Relaxed structures from a DFT study of a C vacancy near the interface of SiO2 on 4H-SiC(11-20)

They can include metastable forms and reference structures, such as a clean host or a free molecule. Learned potentials proposed many of the starting structures, and made any amorphous part.

A periodic cell (C79H4O57Si106), relaxed in r2SCAN:
246
Lattice="10.6618 0 0 0 10.0772 0 0.455 0.5969 26.1351" pbc="T T T"
C 8.107 2.116 0.526
Si 2.81 0.158 0.614
C 2.832 2.083 0.579
C 4.551 7.083 0.636
C 6.422 9.523 0.627
Si 8.124 0.213 0.72
Si 4.579 5.195 0.72
C 10.053 7.222 0.744
Si 6.345 7.628 0.663
Si 1.027 2.634 0.762
Si 6.334 2.728 0.773
C 0.938 4.531 0.782
C 6.342 4.6 0.821
Si 9.926 5.353 0.789
C 1.091 9.513 0.752
Si 1.178 7.669 0.89
Si 9.028 2.727 2.14
Si 5.455 0.148 2.17
Si 0.134 0.168 2.225
Si 3.705 2.668 2.184
C 3.693 4.552 2.24
C 7.274 7.107 2.223
Si 3.724 7.712 2.242
Si 9.052 7.769 2.237
C 3.681 9.616 2.191
C 9.021 9.656 2.233
C 5.47 2.036 2.261
C 0.129 2.052 2.257
C 9.035 4.618 2.272
Si 1.919 5.16 2.291
Si 7.256 5.222 2.312
C 1.989 7.031 2.373
Si 2.811 0.161 3.748
C 2.805 2.054 3.74
C 8.145 2.082 3.725
C 6.366 9.61 3.73
Si 8.137 0.189 3.765
Si 1.023 2.674 3.794
Si 6.362 2.676 3.787
C 1.028 4.556 3.822
C 6.36 4.566 3.817
Si 4.588 5.193 3.784
Si 9.921 5.207 3.811
C 4.619 7.094 3.771
C 9.924 7.109 3.787
Si 1.045 7.713 3.83
Si 6.387 7.726 3.769
C 1.037 9.603 3.765
Si 0.145 0.158 5.312
Si 5.476 0.155 5.291
C 0.143 2.05 5.328
C 5.478 2.049 5.321
Si 3.699 2.672 5.296
Si 9.031 2.683 5.298
C 3.702 4.563 5.32
C 9.033 4.57 5.337
Si 1.927 5.193 5.345
Si 7.256 5.197 5.341
C 7.263 7.093 5.314
Si 3.711 7.713 5.313
Si 9.035 7.724 5.322
C 3.7 9.602 5.293
C 9.025 9.615 5.305
C 1.932 7.089 5.358
Si 8.141 0.158 6.849
C 2.812 2.046 6.838
C 8.144 2.052 6.845
C 6.365 9.599 6.837
Si 2.813 10.228 6.84
Si 1.036 2.674 6.868
Si 6.366 2.67 6.862
C 1.042 4.564 6.88
C 6.371 4.559 6.872
Si 4.596 5.189 6.86
Si 9.928 5.196 6.869
C 4.596 7.084 6.85
C 9.926 7.093 6.86
Si 1.04 7.715 6.886
Si 6.371 7.711 6.851
C 1.033 9.602 6.852
C 5.48 2.039 8.401
C 0.149 2.053 8.413
Si 3.702 2.662 8.383
Si 9.034 2.672 8.396
C 3.712 4.551 8.395
C 9.045 4.561 8.402
Si 1.939 5.193 8.416
Si 7.267 5.185 8.405
C 1.931 7.089 8.43
C 7.261 7.081 8.389
Si 3.707 7.702 8.393
Si 9.037 7.712 8.395
C 3.699 9.59 8.379
C 9.028 9.602 8.39
Si 5.474 10.222 8.384
Si 10.807 10.234 8.393
C 2.813 2.027 9.913
C 8.144 2.043 9.939
Si 6.368 2.655 9.949
C 6.388 4.542 9.944
Si 4.61 5.168 9.935
Si 9.947 5.189 9.933
C 4.588 7.061 9.923
C 9.935 7.085 9.93
Si 6.365 7.691 9.925
C 1.024 9.609 9.934
C 6.358 9.583 9.922
Si 2.81 10.211 9.922
Si 8.129 10.225 9.93
Si 1.044 2.683 9.957
C 1.067 4.572 9.959
Si 1.042 7.72 9.973
Si 3.701 2.627 11.449
C 7.275 7.058 11.443
Si 9.024 7.71 11.447
C 5.481 2.015 11.495
C 10.803 2.093 11.514
Si 9.033 2.672 11.48
C 3.734 4.513 11.467
C 9.081 4.554 11.469
Si 1.972 5.196 11.509
Si 7.299 5.161 11.475
Si 3.723 7.665 11.483
C 3.702 9.552 11.456
C 9.008 9.602 11.466
Si 5.468 10.199 11.47
Si 10.775 10.282 11.45
C 1.925 7.102 11.569
C 2.773 1.957 12.927
C 4.682 6.945 12.931
C 8.141 2.004 13.035
C 6.457 4.488 13.034
Si 4.682 5.062 12.999
Si 10.014 5.216 12.978
C 9.887 7.092 12.982
Si 6.392 7.668 12.974
Si 0.904 7.839 13.019
C 6.332 9.553 13.003
C 0.96 9.67 12.955
Si 2.763 10.142 12.972
Si 8.12 10.183 13.035
Si 6.372 2.596 13.065
Si 1.077 2.712 13.079
C 1.171 4.627 13.085
Si 3.623 2.473 14.45
Si 9.041 2.725 14.471
C 9.138 4.6 14.498
Si 7.361 5.234 14.519
C 7.266 7.093 14.527
Si 3.797 7.337 14.501
C 3.633 9.279 14.471
C 9.039 9.522 14.546
C 5.39 1.872 14.577
C 10.784 2.049 14.608
C 3.87 4.32 14.579
Si 2.282 5.34 14.604
O 1.274 7.708 14.648
Si 9.013 7.662 14.553
Si 5.405 10.052 14.574
Si 10.759 10.241 14.567
H 8.509 9.886 15.435
H 2.917 1.993 15.65
O 1.142 5.263 15.789
O 4.783 7.106 15.831
O 2.949 9.48 15.769
O 5.545 2.515 15.894
O 6.542 4.85 15.881
Si 10.168 5.349 15.904
O 9.678 6.911 15.887
Si 1.431 8.85 15.861
O 6.158 9.349 15.855
O 8.548 2.368 16.013
O 0.443 2.489 15.995
Si 5.096 4.119 15.985
Si 6.3 7.711 16.008
Si 9.797 2.845 16.965
O 9.799 4.463 17.229
O 1.293 8.033 17.252
O 4.396 4.5 17.374
O 6.984 7.41 17.454
O 9.767 2.085 18.362
Si 1.59 8.001 18.848
Si 7.142 8.119 18.914
Si 4.507 4.368 18.967
O 3.185 8.208 19.029
O 8.562 8.919 18.981
O 5.802 9.023 19.053
O 3.933 2.953 19.409
O 6.052 4.459 19.401
O 0.566 9.11 19.441
O 3.773 0.472 19.562
O 3.66 5.511 19.703
O 1.311 6.62 19.677
Si 4.346 9.076 19.744
Si 9.275 2.177 19.9
O 7.726 2.573 20.02
Si 9.741 9.291 20.053
O 1.673 2.002 20.25
O 7.182 7.133 20.184
Si 3.272 1.792 20.27
O 9.521 0.73 20.533
Si 6.827 3.754 20.633
Si 2.378 5.829 20.631
O 10.123 3.261 20.735
O 1.707 4.49 21.225
Si 0.967 3.055 21.258
O 4.508 8.665 21.301
O 7.686 4.894 21.369
O 9.657 8.43 21.406
Si 7.119 6.381 21.611
O 5.791 3.21 21.722
O 3.679 1.766 21.832
O 2.927 6.683 21.904
O 5.579 6.394 22.13
Si 4.325 7.411 22.309
Si 4.979 2.202 22.667
O 1.032 2.409 22.748
O 8.05 7.014 22.772
Si 8.946 8.355 22.847
O 5.876 0.92 23.004
O 7.962 9.584 23.166
O 4.326 7.929 23.841
Si 7.17 0.677 23.941
O 8.063 2.034 23.933
O 4.538 2.924 24.031
O 10.112 8.271 23.975
O 10.033 3.786 24.056
Si 0.864 3.177 24.156
O 2.232 4.062 24.343
O 7.589 4.566 24.443
Si 8.64 3.307 24.752
Si 3.643 3.682 25.121
Si 3.95 8.351 25.349
Si 10.302 8.976 25.411
O 6.467 10.488 25.404
O 4.329 5.106 25.532
Si 7.772 5.798 25.511
O 7.457 7.422 25.471
O 0.97 9.951 25.526
O 3.868 9.99 25.469
O 9.154 10.116 25.534
O 0.779 2.462 25.614
H 6.016 2.891 25.744
O 9.382 5.652 25.688
O 2.47 7.737 25.703
H 1.92 5.53 26.049

A periodic cell (C79H4O57Si106), relaxed in r2SCAN:
246
Lattice="10.6618 0 0 0 10.0772 0 0.455 0.5969 26.1351" pbc="T T T"
C 8.105 2.117 0.522
Si 2.804 0.159 0.616
C 2.828 2.083 0.58
C 4.548 7.083 0.642
C 6.42 9.522 0.618
Si 8.121 0.214 0.713
Si 4.574 5.193 0.714
C 10.048 7.225 0.739
Si 6.343 7.627 0.66
Si 1.024 2.639 0.769
Si 6.332 2.729 0.768
C 0.936 4.536 0.782
C 6.339 4.601 0.816
Si 9.923 5.356 0.786
C 1.085 9.517 0.754
Si 1.172 7.673 0.89
Si 9.023 2.733 2.137
Si 0.128 0.175 2.225
Si 5.45 0.154 2.163
Si 3.7 2.673 2.183
C 3.687 4.558 2.237
C 7.269 7.112 2.222
Si 3.719 7.717 2.244
Si 9.046 7.775 2.234
C 3.675 9.621 2.192
C 9.015 9.662 2.23
C 5.465 2.042 2.258
C 0.123 2.06 2.262
C 9.03 4.625 2.27
Si 1.914 5.168 2.291
Si 7.251 5.228 2.309
C 1.982 7.039 2.376
Si 2.803 0.17 3.748
C 2.797 2.063 3.739
C 8.137 2.092 3.723
C 6.358 9.62 3.727
Si 8.13 0.199 3.761
Si 1.016 2.684 3.796
Si 6.354 2.686 3.784
C 1.021 4.567 3.823
C 6.352 4.576 3.815
Si 4.58 5.203 3.782
Si 9.913 5.217 3.81
C 4.611 7.104 3.774
C 9.916 7.119 3.788
Si 1.038 7.724 3.833
Si 6.38 7.735 3.767
C 1.029 9.613 3.768
Si 0.136 0.172 5.315
Si 5.466 0.169 5.288
C 0.133 2.064 5.33
C 5.468 2.063 5.318
Si 3.688 2.686 5.294
Si 9.021 2.697 5.297
C 3.692 4.577 5.319
C 9.023 4.585 5.337
Si 1.917 5.207 5.346
Si 7.246 5.211 5.34
C 7.254 7.108 5.316
Si 3.701 7.727 5.315
Si 9.026 7.738 5.324
C 3.69 9.616 5.295
C 9.015 9.629 5.305
C 1.922 7.104 5.366
Si 2.8 0.169 6.841
Si 8.129 0.176 6.847
C 2.8 2.064 6.836
C 8.131 2.071 6.844
C 6.352 9.617 6.836
Si 1.023 2.692 6.868
Si 6.353 2.688 6.86
C 1.03 4.582 6.881
C 6.359 4.577 6.872
Si 4.584 5.207 6.859
Si 9.916 5.214 6.87
C 4.584 7.102 6.853
C 9.915 7.111 6.866
Si 1.03 7.732 6.896
Si 6.361 7.729 6.852
C 1.021 9.62 6.861
C 5.464 2.061 8.398
C 10.794 2.074 8.412
Si 3.686 2.684 8.38
Si 9.018 2.695 8.394
C 3.698 4.573 8.395
C 9.031 4.584 8.404
Si 1.925 5.216 8.418
Si 7.253 5.208 8.405
C 1.917 7.112 8.447
C 7.25 7.103 8.393
Si 3.695 7.724 8.395
Si 9.027 7.734 8.403
C 3.683 9.612 8.382
C 9.012 9.624 8.39
Si 5.459 10.243 8.382
Si 10.791 10.255 8.402
C 2.791 2.051 9.907
C 8.125 2.07 9.936
Si 6.348 2.681 9.945
C 6.372 4.569 9.944
Si 4.594 5.194 9.933
Si 9.932 5.218 9.935
C 4.579 7.088 9.923
C 9.924 7.113 9.944
Si 6.358 7.718 9.929
C 6.339 9.609 9.922
Si 2.787 10.236 9.923
Si 8.113 10.251 9.926
Si 1.023 2.706 9.953
C 1.049 4.598 9.958
Si 1.029 7.746 10.004
C 1.004 9.633 9.953
Si 3.674 2.656 11.44
C 5.452 2.043 11.486
C 10.778 2.113 11.507
Si 9.01 2.705 11.476
C 3.71 4.537 11.46
C 9.064 4.59 11.473
Si 1.953 5.235 11.503
Si 7.28 5.192 11.475
C 7.278 7.089 11.453
Si 3.701 7.692 11.477
Si 9.037 7.746 11.471
C 3.667 9.582 11.459
C 8.987 9.634 11.464
Si 5.43 10.228 11.46
Si 10.756 10.296 11.476
C 1.911 7.137 11.6
C 2.742 1.995 12.918
C 4.667 6.955 12.908
C 8.101 2.047 13.021
C 6.426 4.517 13.03
Si 4.657 5.085 12.986
Si 9.992 5.262 12.984
C 9.907 7.141 13.033
Si 6.368 7.697 12.966
C 6.286 9.583 12.987
C 0.926 9.714 13.028
Si 2.726 10.184 12.981
Si 8.06 10.226 13.002
Si 6.337 2.628 13.054
Si 1.043 2.747 13.054
C 1.141 4.652 13.064
Si 0.963 7.87 13.208
Si 3.587 2.496 14.445
Si 3.771 7.372 14.448
C 3.608 9.278 14.431
Si 8.991 2.789 14.458
C 9.091 4.659 14.492
Si 7.32 5.277 14.51
C 7.234 7.132 14.524
Si 8.97 7.73 14.55
C 8.951 9.586 14.495
Si 10.633 10.339 14.541
C 5.355 1.901 14.567
C 10.73 2.131 14.569
C 3.83 4.353 14.582
Si 2.236 5.352 14.554
Si 5.368 10.075 14.563
H 8.432 9.958 15.388
H 2.886 1.977 15.637
O 1.085 5.372 15.715
O 2.935 9.269 15.734
O 4.74 7.109 15.782
Si 1.467 8.483 15.825
O 5.508 2.544 15.884
O 0.412 2.601 15.935
O 6.505 4.883 15.87
Si 10.116 5.417 15.886
O 9.675 6.999 15.88
O 6.099 9.368 15.854
O 8.524 2.425 16.007
Si 5.063 4.149 15.989
Si 6.247 7.729 15.997
O 0.487 9.776 15.988
Si 9.782 2.913 16.943
O 9.78 4.534 17.214
O 1.47 7.622 17.206
O 4.387 4.509 17.398
O 6.923 7.402 17.438
O 9.773 2.168 18.34
Si 1.659 7.782 18.808
Si 7.127 8.085 18.908
Si 4.551 4.268 18.978
O 3.241 8.057 19.038
O 8.562 8.849 18.956
O 5.809 9.015 19.081
O 3.979 2.825 19.338
O 0.581 8.898 19.293
O 6.112 4.328 19.361
O 3.688 10.43 19.567
O 1.381 6.458 19.721
O 3.744 5.365 19.82
Si 4.342 8.994 19.756
Si 9.329 2.132 19.891
Si 9.8 9.196 19.965
O 7.774 2.472 20.104
Si 3.283 1.718 20.249
O 7.16 7.076 20.161
O 1.69 1.96 20.258
O 9.661 0.657 20.401
Si 6.869 3.687 20.642
Si 2.442 5.713 20.71
O 10.155 3.196 20.777
Si 0.994 2.975 21.305
O 1.756 4.396 21.328
O 4.519 8.605 21.316
O 7.711 4.858 21.352
O 9.708 8.409 21.369
Si 7.144 6.345 21.603
O 5.799 3.199 21.728
O 3.71 1.725 21.805
O 2.969 6.607 21.961
O 5.621 6.36 22.171
Si 4.357 7.364 22.341
Si 4.99 2.179 22.661
O 8.093 7.005 22.734
O 1.039 2.317 22.793
Si 8.983 8.352 22.807
O 5.894 0.901 22.995
O 7.996 9.583 23.129
Si 7.192 0.658 23.926
O 8.069 2.028 23.929
O 4.349 7.914 23.861
O 4.527 2.898 24.021
O 10.041 3.77 24.047
O 10.13 8.278 23.958
Si 0.864 3.143 24.168
O 2.226 4.037 24.346
O 7.594 4.564 24.436
Si 8.644 3.303 24.745
Si 3.643 3.668 25.116
Si 3.952 8.352 25.357
Si 10.302 8.977 25.4
O 6.476 10.469 25.386
O 4.328 5.094 25.526
Si 7.772 5.796 25.506
O 7.455 7.42 25.466
O 0.967 9.955 25.526
O 3.868 9.991 25.474
O 9.149 10.113 25.525
O 0.765 2.457 25.637
H 6.015 2.886 25.739
O 9.382 5.649 25.683
O 2.469 7.741 25.706
H 1.918 5.531 26.048

A periodic cell (C79H4O57Si106), relaxed in r2SCAN:
246
Lattice="10.6618 0 0 0 10.0772 0 0.455 0.5969 26.1351" pbc="T T T"
C 8.099 2.11 0.519
Si 2.804 0.152 0.62
C 2.826 2.075 0.575
C 6.414 9.516 0.616
Si 8.114 0.209 0.714
Si 4.568 5.188 0.723
C 4.551 7.075 0.671
C 10.049 7.218 0.742
Si 6.34 7.62 0.663
Si 1.019 2.628 0.758
Si 6.326 2.72 0.765
C 0.928 4.525 0.769
C 6.332 4.592 0.81
Si 9.916 5.348 0.779
C 1.086 9.51 0.756
Si 1.176 7.665 0.884
Si 9.016 2.724 2.131
Si 5.443 0.144 2.162
Si 0.122 0.166 2.221
Si 3.693 2.662 2.18
C 3.679 4.545 2.238
C 7.266 7.102 2.221
Si 9.042 7.765 2.233
C 3.67 9.611 2.196
C 9.009 9.652 2.228
C 0.116 2.049 2.252
C 5.457 2.032 2.253
C 9.021 4.614 2.261
Si 1.905 5.155 2.28
Si 7.243 5.218 2.303
Si 3.714 7.707 2.256
C 1.978 7.025 2.368
Si 2.794 0.159 3.747
C 2.787 2.051 3.734
C 8.126 2.079 3.714
C 6.35 9.608 3.724
Si 8.12 0.186 3.757
Si 1.004 2.671 3.786
Si 6.344 2.674 3.779
C 1.008 4.552 3.807
C 6.341 4.564 3.807
Si 4.57 5.191 3.78
Si 9.902 5.204 3.8
C 4.604 7.091 3.78
C 9.907 7.106 3.782
Si 1.028 7.71 3.817
Si 6.372 7.724 3.765
C 1.02 9.6 3.76
Si 0.124 0.156 5.304
Si 5.455 0.156 5.285
C 0.118 2.046 5.315
C 5.454 2.05 5.311
Si 3.675 2.672 5.289
Si 9.007 2.682 5.287
C 3.677 4.563 5.313
C 9.007 4.569 5.322
Si 1.903 5.191 5.328
Si 7.231 5.198 5.332
C 1.912 7.087 5.34
C 7.242 7.094 5.311
Si 3.689 7.713 5.313
Si 9.013 7.723 5.314
C 3.68 9.602 5.293
C 9.004 9.614 5.298
Si 8.117 0.159 6.839
C 2.785 2.049 6.83
C 8.114 2.053 6.832
Si 6.345 7.716 6.846
C 1.011 9.6 6.844
C 6.34 9.604 6.833
Si 2.789 10.231 6.839
Si 1.006 2.67 6.853
Si 6.337 2.675 6.852
C 1.008 4.558 6.854
C 6.34 4.564 6.861
Si 4.566 5.194 6.852
Si 9.896 5.195 6.853
C 4.571 7.089 6.852
C 9.899 7.092 6.851
Si 1.016 7.712 6.858
C 10.774 2.043 8.392
C 5.447 2.051 8.391
Si 3.669 2.672 8.374
Si 8.999 2.672 8.38
C 3.675 4.562 8.386
C 9.002 4.561 8.38
Si 1.897 5.186 8.382
Si 7.228 5.196 8.392
C 1.901 7.082 8.382
C 7.229 7.092 8.386
Si 3.677 7.71 8.391
Si 9.005 7.713 8.385
C 3.674 9.599 8.383
C 9.002 9.601 8.381
Si 5.451 10.234 8.38
Si 10.78 10.229 8.385
C 2.778 2.044 9.906
C 8.104 2.046 9.922
Si 0.996 2.654 9.938
Si 6.33 2.677 9.936
C 1.002 4.542 9.906
C 6.339 4.565 9.928
Si 4.566 5.195 9.926
Si 9.892 5.187 9.91
C 4.569 7.089 9.933
C 9.891 7.084 9.921
Si 1.009 7.707 9.909
Si 6.339 7.72 9.924
C 1.008 9.594 9.922
C 6.335 9.609 9.924
Si 2.785 10.226 9.928
Si 8.115 10.23 9.922
Si 3.66 2.673 11.44
C 8.996 4.552 11.434
Si 1.907 5.172 11.417
C 1.912 7.062 11.401
C 10.755 2.02 11.497
C 5.437 2.067 11.486
Si 8.986 2.662 11.462
C 3.683 4.56 11.461
Si 7.224 5.203 11.461
C 7.219 7.1 11.468
Si 3.671 7.71 11.473
Si 9.007 7.715 11.461
C 3.676 9.597 11.474
C 9 9.599 11.464
Si 10.789 10.191 11.478
Si 5.443 10.251 11.467
C 2.722 2.027 12.917
Si 9.899 5.192 12.938
C 8.072 2.051 13.017
Si 0.997 2.68 13.025
Si 6.314 2.713 13.044
C 1.014 4.551 12.952
C 6.358 4.599 13.023
Si 4.57 5.202 13.015
C 4.528 7.089 13.043
C 9.909 7.071 12.987
Si 1.063 7.567 12.985
Si 6.321 7.759 13.002
C 1.041 9.515 13.021
C 6.316 9.649 13.003
Si 2.779 10.219 13.02
Si 8.1 10.227 13.005
Si 1.92 5.439 14.339
Si 3.522 2.649 14.442
Si 8.987 2.724 14.461
C 9.032 4.611 14.485
Si 7.276 5.322 14.506
C 7.257 7.186 14.509
Si 9.016 7.711 14.516
C 3.755 9.62 14.549
C 9.036 9.558 14.48
Si 10.765 10.163 14.509
C 10.737 2.01 14.567
C 5.32 2.097 14.568
C 3.678 4.58 14.556
Si 5.483 10.275 14.588
Si 3.782 7.745 14.68
H 8.555 9.935 15.391
H 2.824 2.195 15.649
O 1.001 5.348 15.678
O 0.738 9.388 15.796
O 6.275 9.539 15.834
O 0.407 2.49 15.94
O 5.432 2.769 15.871
O 6.409 5.05 15.863
Si 10.041 5.384 15.877
O 9.644 6.967 15.87
O 4.848 7.339 15.893
O 3.229 9.863 15.938
O 8.512 2.365 16.01
Si 4.942 4.36 15.982
Si 6.382 7.894 16.013
Si 2.129 8.6 16.114
Si 9.781 2.846 16.935
O 9.752 4.47 17.196
O 4.325 4.672 17.429
O 1.775 7.759 17.443
O 7.059 7.574 17.453
O 9.807 2.11 18.341
Si 4.561 4.302 18.977
Si 1.8 7.855 19.047
Si 7.241 8.188 18.951
O 8.681 8.943 19.013
O 4.053 2.811 19.249
O 5.919 9.107 19.184
O 6.13 4.369 19.34
O 3.384 8.035 19.349
O 0.712 8.991 19.456
O 3.74 10.444 19.668
Si 9.375 2.168 19.896
O 3.748 5.302 19.923
O 1.425 6.513 19.88
Si 4.483 9.06 19.924
O 7.813 2.504 20.064
Si 9.894 9.275 20.055
Si 3.333 1.783 20.238
O 1.746 2.061 20.232
O 7.26 7.129 20.164
O 9.734 0.732 20.501
Si 6.911 3.721 20.604
O 10.201 3.272 20.732
Si 2.492 5.731 20.831
Si 1.019 3.02 21.315
O 7.781 4.88 21.297
O 9.751 8.449 21.423
O 1.764 4.443 21.46
O 4.699 8.691 21.481
Si 7.221 6.359 21.585
O 5.873 3.237 21.722
O 3.735 1.855 21.798
O 3.07 6.652 22.037
O 5.7 6.356 22.158
Si 4.471 7.383 22.408
Si 5.034 2.243 22.657
O 8.153 6.988 22.745
O 1.02 2.302 22.777
Si 9 8.357 22.839
O 5.899 0.938 22.989
O 7.979 9.565 23.147
Si 7.187 0.661 23.926
O 8.084 2.018 23.928
O 4.464 7.876 23.941
O 4.574 2.952 24.022
O 10.045 3.768 24.049
O 10.143 8.274 23.983
Si 0.862 3.125 24.159
O 2.23 4.01 24.34
O 7.592 4.554 24.431
Si 8.647 3.298 24.745
Si 3.648 3.67 25.117
Si 3.973 8.343 25.392
Si 10.305 8.977 25.418
O 6.472 10.473 25.385
O 4.309 5.103 25.536
Si 7.763 5.789 25.5
O 7.443 7.413 25.465
O 0.973 9.948 25.529
O 3.876 9.982 25.483
O 9.151 10.11 25.531
O 0.761 2.439 25.628
H 6.011 2.878 25.738
O 9.373 5.649 25.676
O 2.479 7.738 25.701
H 1.909 5.521 26.034

A periodic cell (C79H4O57Si106, charge +1, net moment 1 μB), relaxed in r2SCAN:
246
Lattice="10.6618 0 0 0 10.0772 0 0.455 0.5969 26.1351" pbc="T T T"
C 8.107 2.11 0.525
Si 2.808 0.153 0.612
C 2.833 2.078 0.579
C 4.551 7.078 0.642
C 6.422 9.517 0.622
Si 8.123 0.208 0.714
Si 4.578 5.19 0.719
C 10.051 7.216 0.742
Si 6.345 7.622 0.661
Si 1.028 2.63 0.764
Si 6.334 2.722 0.771
C 0.938 4.526 0.782
C 6.341 4.594 0.821
Si 9.926 5.347 0.786
C 1.089 9.508 0.751
Si 1.175 7.664 0.888
Si 9.028 2.723 2.136
Si 5.454 0.144 2.165
Si 0.132 0.164 2.221
Si 3.706 2.663 2.181
C 3.692 4.547 2.241
C 7.273 7.102 2.224
Si 3.724 7.707 2.241
Si 9.05 7.764 2.234
C 3.68 9.611 2.192
C 9.02 9.651 2.232
C 0.128 2.047 2.259
C 5.47 2.031 2.262
C 9.034 4.613 2.273
Si 1.918 5.156 2.288
Si 7.256 5.218 2.31
C 1.988 7.027 2.373
Si 2.81 0.157 3.745
C 2.805 2.049 3.741
C 8.145 2.078 3.726
C 6.366 9.606 3.731
Si 8.137 0.185 3.761
Si 1.023 2.669 3.791
Si 6.362 2.672 3.784
C 1.026 4.551 3.822
C 6.359 4.562 3.819
Si 4.587 5.189 3.781
Si 9.92 5.202 3.808
C 4.618 7.09 3.774
C 9.923 7.104 3.789
Si 1.044 7.709 3.826
Si 6.386 7.722 3.766
C 1.036 9.599 3.765
Si 0.145 0.154 5.307
Si 5.477 0.153 5.287
C 0.142 2.045 5.329
C 5.477 2.046 5.323
Si 3.698 2.669 5.291
Si 9.03 2.679 5.294
C 3.7 4.559 5.323
C 9.031 4.566 5.339
Si 1.925 5.188 5.339
Si 7.254 5.194 5.338
C 7.262 7.09 5.318
Si 3.71 7.71 5.309
Si 9.034 7.72 5.321
C 3.701 9.598 5.294
C 9.025 9.611 5.308
C 1.932 7.084 5.358
C 2.812 2.044 6.839
C 8.143 2.049 6.848
Si 6.371 7.71 6.85
C 6.366 9.597 6.841
Si 2.814 10.226 6.834
Si 8.142 10.232 6.846
Si 1.034 2.669 6.861
Si 6.365 2.669 6.858
C 1.038 4.558 6.879
C 6.369 4.558 6.876
Si 4.594 5.187 6.856
Si 9.924 5.191 6.866
C 4.596 7.082 6.853
C 9.925 7.089 6.868
Si 1.04 7.71 6.877
C 1.035 9.598 6.854
C 0.146 2.044 8.411
C 5.479 2.041 8.405
Si 3.701 2.663 8.376
Si 9.032 2.668 8.391
C 3.708 4.552 8.4
C 9.039 4.557 8.406
Si 1.934 5.184 8.407
Si 7.262 5.185 8.403
C 1.932 7.081 8.426
C 7.261 7.081 8.398
Si 3.709 7.703 8.386
Si 9.035 7.709 8.397
C 3.702 9.59 8.381
C 9.03 9.598 8.397
Si 0.146 10.228 8.387
Si 5.478 10.224 8.382
C 2.812 2.033 9.914
C 8.141 2.04 9.944
Si 1.037 2.667 9.946
Si 6.367 2.66 9.945
Si 4.605 5.175 9.932
Si 9.934 5.183 9.932
C 4.601 7.068 9.926
C 9.929 7.08 9.948
Si 1.037 7.709 9.949
Si 6.377 7.701 9.93
C 1.031 9.595 9.935
C 6.365 9.589 9.932
Si 2.813 10.217 9.911
Si 8.138 10.222 9.932
C 6.38 4.549 9.95
C 1.051 4.556 9.953
Si 3.701 2.65 11.438
Si 3.717 7.683 11.449
C 5.477 2.035 11.5
C 10.791 2.047 11.504
Si 9.026 2.664 11.477
C 3.723 4.535 11.479
C 9.059 4.554 11.476
Si 1.953 5.169 11.486
Si 7.277 5.172 11.479
C 1.936 7.075 11.53
C 7.275 7.07 11.481
Si 9.049 7.708 11.479
C 3.708 9.568 11.452
C 9.02 9.592 11.484
Si 5.477 10.22 11.468
Si 10.786 10.243 11.452
C 2.77 1.991 12.917
C 8.13 2.019 13.037
Si 1.042 2.65 13.048
C 1.091 4.531 13.03
C 6.413 4.535 13.041
Si 4.625 5.113 13.027
Si 9.976 5.19 12.986
C 4.599 7.01 12.972
Si 6.375 7.704 12.995
Si 1.019 7.787 12.987
C 1.008 9.623 12.98
C 6.342 9.589 13.015
Si 2.793 10.207 12.952
Si 8.13 10.198 13.036
Si 6.368 2.646 13.058
C 9.965 7.085 13.054
Si 3.626 2.491 14.447
Si 9.027 2.71 14.484
C 9.09 4.598 14.513
Si 2.118 5.088 14.509
Si 7.315 5.259 14.527
C 7.242 7.121 14.546
Si 3.781 7.661 14.464
C 3.72 9.515 14.467
C 5.417 1.963 14.587
C 10.779 2.009 14.617
C 3.823 4.355 14.591
O 1.934 7.665 14.602
Si 9.003 7.675 14.577
C 9.046 9.525 14.556
Si 5.478 10.166 14.59
Si 10.777 10.184 14.564
H 8.534 9.904 15.45
H 2.921 2.035 15.653
O 1.078 5.246 15.748
O 4.659 7.242 15.794
O 3.011 9.675 15.776
O 5.555 2.598 15.903
O 6.459 4.953 15.887
Si 10.108 5.342 15.914
O 9.719 6.937 15.892
Si 1.575 8.883 15.883
O 6.173 9.398 15.864
O 8.542 2.351 16.024
O 0.437 2.481 15.992
Si 5.042 4.175 16.016
Si 6.242 7.755 16.018
Si 9.79 2.829 16.978
O 9.772 4.452 17.235
O 1.423 8.01 17.219
O 4.337 4.551 17.396
O 6.896 7.414 17.459
O 9.78 2.071 18.367
Si 1.627 7.965 18.852
Si 7.114 8.116 18.927
Si 4.498 4.351 18.987
O 8.556 8.874 18.959
O 3.215 8.18 19.051
O 5.805 9.059 19.076
O 3.91 2.927 19.374
O 6.057 4.409 19.364
O 0.553 9.054 19.379
O 3.737 0.452 19.576
O 1.336 6.581 19.659
O 3.686 5.484 19.77
Si 4.351 9.077 19.777
Si 9.278 2.147 19.91
O 7.729 2.542 20.017
Si 9.74 9.247 20.032
O 7.142 7.117 20.18
Si 3.258 1.786 20.275
O 1.659 1.996 20.256
O 9.532 0.688 20.506
Si 6.829 3.731 20.619
Si 2.38 5.809 20.663
O 10.112 3.233 20.753
O 1.691 4.478 21.246
Si 0.957 3.038 21.279
O 7.679 4.884 21.345
O 4.518 8.657 21.325
O 9.662 8.398 21.391
Si 7.104 6.363 21.613
O 5.783 3.2 21.702
O 3.675 1.774 21.831
O 2.911 6.689 21.921
O 5.566 6.37 22.138
Si 4.322 7.397 22.327
Si 4.981 2.2 22.665
O 1.029 2.385 22.762
O 8.042 7.006 22.76
Si 8.946 8.344 22.837
O 5.878 0.917 22.996
O 7.968 9.581 23.146
Si 7.173 0.668 23.933
O 8.064 2.028 23.929
O 4.334 7.916 23.855
O 4.546 2.927 24.027
O 10.109 8.263 23.967
O 10.034 3.779 24.055
Si 0.862 3.165 24.164
O 2.231 4.049 24.343
O 7.588 4.56 24.44
Si 8.639 3.301 24.749
Si 3.645 3.677 25.12
Si 3.95 8.346 25.357
Si 10.301 8.969 25.405
O 6.469 10.475 25.395
O 4.326 5.101 25.533
Si 7.771 5.791 25.51
O 7.456 7.415 25.469
O 0.97 9.943 25.524
O 3.869 9.985 25.472
O 9.153 10.109 25.529
O 0.775 2.455 25.622
H 6.015 2.881 25.745
O 9.38 5.645 25.688
O 2.471 7.73 25.706
H 1.92 5.524 26.049
